Simulation summary

We ran r²SCAN on Os_In in cubic InP in F-43m (net spin 0 μB at charge +1 and 1 μB at charge 0) (remark: this method missed its lab check) and found that its transition level above valence band (+1/0) is 0.81 eV and its transition level below conduction band (+1/0) is 0.22 eV.
We ran r²SCAN on N_S in zinc-blende SZn in F-43m (charge -1, atom: S with 4 Zn at 2.32 to 2.42 Å, 3.7 Å from the defect) and found that its Bader charge of S (ground state) is -0.95 e and its change in the Bader charge of S (from the perfect crystal) is 0.00 e.